Calculated properties

Task: estimate the DFT (PBE) result for TaW2MoN4 (space group No. 164).
Answer: density of states within about 0.4 eV of the Fermi level 0.424 states/eV per atom

Q: What does DFT (PBEsol) give for HfC (hafnium carbide) (space group No. 139) (under +1% of biaxial strain in the (001) plane)?
A: The density of states within about 0.4 eV of the Fermi level is 0.141 states/eV per atom.

Task: estimate the r2SCAN meta-GGA result for Sc6In2CN (space group Fm-3m).
Answer: density of states within about 0.4 eV of the Fermi level 0.321 states/eV per atom

Task: estimate the DFT (PBE) result for a neutral Ni vacancy in Ni3RuSi8 (space group No. 221) (24-atom cell).
Answer: density of states within about 0.4 eV of the Fermi level 0.261 states/eV per atom

Q: What does LAK give for Pt3Cd (space group No. 221)?
A: The density of states within about 0.4 eV of the Fermi level is 0.767 states/eV per atom.

Task: estimate the DFT (PBEsol) result for a neutral Ti vacancy (site 2 of 2) in TiTaNbC3 (space group No. 6) (24-atom cell).
Answer: density of states within about 0.4 eV of the Fermi level 0.272 states/eV per atom

Task: estimate the DFT (PBEsol) result for a neutral Se vacancy (next to 3 Cu and 1 Zn) in CuZnSe2 (space group No. 160) (28-atom cell).
Answer: density of states within about 0.4 eV of the Fermi level 0.422 states/eV per atom

Q: What does DFT (PBE) give for bcc barium?
A: The density of states within about 0.4 eV of the Fermi level is 1.488 states/eV per atom, the shear modulus (Hill average) is 5.79 GPa, the Young's modulus (Hill average) is 14.23 GPa, the elastic constant C11 is 11.92 GPa, the elastic constant C12 is 7.21 GPa and the elastic constant C44 is 10.40 GPa.
Experimentally, Ba (Im-3m) has a shear modulus of 4.86 GPa (bcc, 298 K, annealed), a Young's modulus of 12.9 GPa (bcc), a C11 of 12.6 GPa (single crystal), a C12 of 8 GPa (single crystal) and a C44 of 9.5 GPa (single crystal).

Task: estimate the r2SCAN meta-GGA result for Li2CrO3 (space group No. 9).
Answer: density of states within about 0.4 eV of the Fermi level 0.349 states/eV per atom, spin polarisation near the Fermi level 100 % and largest spin moment on one atom 1.793 μB

Q: What does WC give for LaSe (space group Immm)?
A: The density of states within about 0.4 eV of the Fermi level is 0.583 states/eV per atom.

Q: What does SCAN give for HfZr4N5 (space group No. 87)?
A: The density of states within about 0.4 eV of the Fermi level is 0.320 states/eV per atom.

Task: estimate the DFT (PBEsol) result for a neutral N vacancy (site 6 of 6) in HfZr2N3 (space group No. 8) (36-atom cell).
Answer: density of states within about 0.4 eV of the Fermi level 0.280 states/eV per atom

Task: estimate the vdW-DF-cx result for VTaO4 (space group No. 22).
Answer: density of states within about 0.4 eV of the Fermi level 0.476 states/eV per atom, spin polarisation near the Fermi level 92.28 % and largest spin moment on one atom 1.783 μB

Q: What does RPBE give for Sr2CuO3 (space group Immm)?
A: The density of states within about 0.4 eV of the Fermi level is 0.140 states/eV per atom.

Q: What does DFT (PBE) give for W incorporated on the Nb sublattice in HfNbGa4 (space group No. 47) (1 in 6)?
A: The density of states within about 0.4 eV of the Fermi level is 0.479 states/eV per atom.

Q: What does r2SCAN meta-GGA give for Zr incorporated on the Ti sublattice in TiSi (titanium monosilicide) (space group No. 65) (1 in 16)?
A: The density of states within about 0.4 eV of the Fermi level is 0.550 states/eV per atom.